Calculated properties

V3(O2)F13 (#11) (element: O, hole: whole) was studied in r2SCAN, with a whole hole, where its position of the first maximum in the first derivative of the full-core-hole O K-edge XAS spectrum equals 532.1 eV, its O K-edge first-peak energy with a full core hole equals 532.5 eV, its absorption cross-section at the first O K-edge peak with a full core hole equals 3.881 Mb and its O K-edge XANES main peak position with a full core hole equals 532.5 eV. Within r2SCAN, with a whole hole, baryte (BaSO4) (element: O, hole: whole) is found to have a position of the first maximum in the first derivative of the full-core-hole O K-edge XAS spectrum of 535.1 eV, an O K-edge first-peak energy with a full core hole of 537.0 eV, an absorption cross-section at the first O K-edge peak with a full core hole of 1.999 Mb and an O K-edge XANES main peak position with a full core hole of 537.0 eV. BaPO3F (Pnma) (element: O, hole: whole) was studied in r2SCAN, with a whole hole, where its position of the first maximum in the first derivative of the full-core-hole O K-edge XAS spectrum equals 534.3 eV, its O K-edge first-peak energy with a full core hole equals 537.6 eV, its absorption cross-section at the first O K-edge peak with a full core hole equals 1.564 Mb and its O K-edge XANES main peak position with a full core hole equals 537.6 eV. HfZrO (#157) (element: O, hole: whole) was studied in r2SCAN, with a whole hole, where its position of the first maximum in the first derivative of the full-core-hole O K-edge XAS spectrum equals 532.5 eV, its O K-edge first-peak energy with a full core hole equals 534.4 eV, its absorption cross-section at the first O K-edge peak with a full core hole equals 1.406 Mb and its O K-edge XANES main peak position with a full core hole equals 534.4 eV. RuOCl2 (#71) (element: O, hole: whole) was studied in r2SCAN, with a whole hole, where its position of the first maximum in the first derivative of the full-core-hole O K-edge XAS spectrum equals 529.3 eV, its O K-edge first-peak energy with a full core hole equals 529.7 eV, its absorption cross-section at the first O K-edge peak with a full core hole equals 1.458 Mb and its O K-edge XANES main peak position with a full core hole equals 529.7 eV. Within r2SCAN, with a whole hole, (OF2)(PF5) (#1) (element: O, hole: whole) is found to have a position of the first maximum in the first derivative of the full-core-hole O K-edge XAS spectrum of 533.9 eV, an O K-edge first-peak energy with a full core hole of 534.3 eV, an absorption cross-section at the first O K-edge peak with a full core hole of 11.927 Mb and an O K-edge XANES main peak position with a full core hole of 534.3 eV. Within r2SCAN, with a whole hole, K4Hf2(O2)F10 (#12) (element: O, hole: whole) is found to have a position of the first maximum in the first derivative of the full-core-hole O K-edge XAS spectrum of 531.4 eV, an O K-edge first-peak energy with a full core hole of 531.7 eV, an absorption cross-section at the first O K-edge peak with a full core hole of 4.679 Mb and an O K-edge XANES main peak position with a full core hole of 531.7 eV. Within r2SCAN, with a whole hole, BiCu2O2(PO4) (#62) (element: O, hole: whole) is found to have a position of the first maximum in the first derivative of the full-core-hole O K-edge XAS spectrum of 529.3 eV, an O K-edge first-peak energy with a full core hole of 529.7 eV, an absorption cross-section at the first O K-edge peak with a full core hole of 0.197 Mb and an O K-edge XANES main peak position with a full core hole of 537.4 eV.